Computed values

HSEsol predicts that V2CoRu (P4/mmm) has a net magnetic moment μ of 0.7 μB/atom.
DFT-r2SCAN gives the (10-10) surface of PdNi5 (P-3m1) (4.4 Å film) a net magnetic moment μ of 0.8 μB/atom.
EV93 predicts that U2Ir2In (P4/mbm) has a net magnetic moment μ of 0.6 μB/atom.
DFT-HSE06 predicts that LaIrSbO6(11-20) (P312) (7.9 Å film) has a net magnetic moment μ of 0.1 μB/atom.